ZnCd$_{3}$As$_{4}$P$_{4}$ (space group P1) was studied in HSE06, where its highest Gamma-point phonon wavenumber of the calculated cell equals 383.6 cm-1 and its CdAsP–ZnAsP mixing energy (I212121 endmembers as reference) equals 5.509 meV atom⁻¹.
Within r²SCAN+rVV10, the sodium tin chloride NaSnCl3 (space group Cmc21, orthorhombic) (in the unit cell of NaSnBr3) (remark: without LO-TO splitting) is found to have a highest Γ-point phonon frequency of 244 cm-1.